{"compound": "La2ZrO5", "space_group": "Pnma", "method": "DFT-r2SCAN", "density [g/cm³]": 5.95, "energy above competing phases [meV/atom]": 20, "cohesive energy [eV/atom]": 7.21}
{"compound": "AgCuCdSiS4", "space_group": "I-4", "method": "DFT-r2SCAN", "density [g/cm³]": 4.45, "energy above competing phases [meV/atom]": 11, "cohesive energy [eV/atom]": 3.63}